Computed values

HISS gives N replacing O, plus added H, near the interface of an amorphous Al2O3 layer on amorphous InGaZn4O7 (2.2 Å into the amorphous InGaZn4O7 from interface 1) (remark: one site in one model; the passivant doesn't stay bonded at the defect; includes a wider rearrangement of the stack; its depth differs with its charge; the same calculation in HSE06 missed its lab check) a (+5/+1) charge transition level above the a-InGaZn4O7 VBM of 1.75 eV and a (+5/0) charge transition level above the a-InGaZn4O7 VBM of 1.76 eV.